First-principles data

At the rVV10 level, Ge2H12B2N2 (P21/c) shows a calculated band gap of 3.75 eV.

According to LAK, double perovskite Sr2NiReO6 has a net magnetic moment μ of 0.30 Bohr magnetons per atom.

According to OFR2, FeBi2 (I4/mcm) (two-up, two-down spin sequence) has a near-Fermi-level density of states (DOS, window half-width ≈ 0.4 eV) of 0.793 states/eV per atom and a maximum local spin moment of 2.565 μ_B.

At the TASK level, B6NP5 (Pmm2) (-1.5% (001) biaxial strain) shows an absorption edge at α = 10 μm⁻¹ of 3.832 eV, an optical reflectance for 589 nm light of 25.28 %, a refractive index n (λ = 589 nm) of 3.022, an imaginary part of the refractive index at 589 nm of 0.017, a refractive index n (λ = 193 nm) of 4.359 and an imaginary part of the refractive index at 193 nm of 1.780.

According to AM05, CaAg2Ga3 (P6/mmm) (remark: doubtful: it includes the strain energy of another functional's geometry) has a formation energy from the elements of -0.29 eV/atom.

According to SevenNet-l3i5 (machine-learned potential), CoCu3 (Pmmn) (remark: not the ground state; without LO-TO splitting) has a highest Γ-point phonon frequency of 290 cm-1.

At the HSE level, Nb2WSi3C6 (P3m1) (under uniaxial strain of +2% in the [1-100] direction) shows a calculated band gap of 0.00 eV.

According to SevenNet-0+D3(BJ) (machine-learned potential), YGaO3 (Imma) has a compression modulus of 174 GPa.

According to r²SCAN, ScPd2Ni (P4/mmm) (↑↓↑↓ spin stacking of (001) planes) has a net magnetic moment μ of 0.00 Bohr magnetons per atom.

At the r²SCAN level, B2 cobalt monosilicide (under uniaxial strain of +1% in the [111] direction) shows a net magnetic moment μ of 0.46 Bohr magnetons per atom.

According to optPBE-vdW, Ca6STeSe4 (C2/m) (remark: doubtful: it includes the strain energy of another functional's geometry) has a formation energy from the elements of -2.09 eV/atom.

At the HSE level, Mg2MnAs2O8 (P-1) shows a calculated band gap of 3.15 eV.